With rVV10, we obtain for a 2D form of CrGe2MoTe6 (uniaxial strain of +0.5% in the sheet plane, transverse to the shortest primitive vector) a magnetization M of 0.60 Bohr magnetons per atom.
With DFT (PBE), we obtain for BiFeKO6Ta (P4mm, no. 99) a magnetization M of 0.38 Bohr magnetons per atom.
With DFT (r2SCAN), we obtain for MnMoN2 (P-6m2, no. 187) (biaxial ε∥ = +2%, (11-20) plane) a magnetization M of 0.00 Bohr magnetons per atom.
With DFT (PBEsol), we obtain for La2FeAlO6 (Fm-3m) (at 12 GPa) (remark: doubtful: the cells may be in different spin or electronic states, so their differences needn't come from the stated change) a magnetization M of 0.10 Bohr magnetons per atom.
With DFT (r2SCAN), we obtain for FeMnNi6 (P4/mmm, no. 123) (biaxial ε∥ = +1.6%, (001) plane) a magnetization M of 1.37 Bohr magnetons per atom.
Calculations on NiSnNb2O8 (C2/m) with PBE+U yield a magnetization M of 0.17 Bohr magnetons per atom.
Calculations on NiPd (R-3m, no. 166) with WC yield a magnetization M of 0.49 Bohr magnetons per atom.
With DFT (r2SCAN), we obtain for Ca2Cr2O5 (Pbam, no. 55) (biaxial ε∥ = +1%, (001) plane) (remark: not the ground state) a magnetization M of 0.67 Bohr magnetons per atom.